Calculated properties

The gallium-boron pair (Ga_Si–B_Si) in α-quartz silica (lowest formation energy configuration for each q) was studied in DD-r²SCAN (remark: the pair may not be bound; not checked against measurements), where its charge-state -2 relaxation volume, Fermi level pinned to the valence band edge equals -5.5 Å^3, its relaxation volume ΔV_rel of the -2 charge state, Fermi energy at the conduction band edge equals -46.9 Å^3, its gradient of formation energy against tensile biaxial strain, (001) plane, charge -2, p-type limit (E_F at VBM) equals 3 meV/%, its strain sensitivity of the defect formation energy under [100] uniaxial tensile stress, signed minimum over orientations (q = -2, Fermi level at VBM) equals -23 meV/% and its upper limit over orientations of the formation energy vs. tensile strain slope, uniaxial stress along [100], charge -2, Fermi energy at the valence band edge equals 27 meV/%.
Within r2SCAN meta-GGA, platinum in an interstitial position in zircon-type ZrSiO4 (in the lowest-energy configuration along its migration path) (remark: a rival form or path lies close; not checked against measurements) is found to have a relaxation volume of the defect with charge 0 of 11.9 Å^3.
Within r2SCAN meta-GGA, the vacancy-germanium pair (V_N–Ge_Si) in beta-silicon nitride (lowest formation energy configuration for each q) (remark: not checked against measurements) is found to have a charge-state -1 relaxation volume, Fermi level pinned to the valence band edge of 1.0 Å^3, a relaxation volume ΔV_rel of the -1 charge state, Fermi energy at the conduction band edge of -1.3 Å^3, a gradient of formation energy against tensile biaxial strain, (001) plane, charge -1, p-type limit (E_F at VBM) of 162 meV/%, a strain sensitivity of the defect formation energy under [100] uniaxial tensile stress, signed minimum over orientations (q = -1, Fermi level at VBM) of -3 meV/% and an upper limit over orientations of the formation energy vs. tensile strain slope, uniaxial stress along [100], charge -1, Fermi energy at the valence band edge of 102 meV/%.
Within r2SCAN meta-GGA, bromine interstitial migration in tantalum nitride (P-62m) (stable site: Br on an N site with the N kicked out, topmost saddle for [001] hopping, Br surrounded by 5 Ta and 6 N, host N pushed off-site) (remark: rough, from a coarse k-mesh) is found to have a trace of the relaxation volume tensor of 26.0 Å^3.